Simulation summary

Q: What does DFT-r2SCAN give for hydrogen interstitial near the heterointerface of an amorphous Hf0.5Zr0.5O2 film on amorphous SiO2 (4.5 Å from interface 1 in a-Hf0.5Zr0.5O2, bonded to 1 O for q = +2 and to 1 Hf + 1 Zr for q = -2) (remark: one site in one model; one charge is only metastable; the glass itself may hold the carrier; the H stays a proton, with its electrons on the stack's own atoms; the same calculation in HSE06 missed its lab check)?
A: The thermodynamic charge-state transition energy (+1/0) measured from the valence band top of amorphous Hf0.5Zr0.5O2 is 4.49 eV.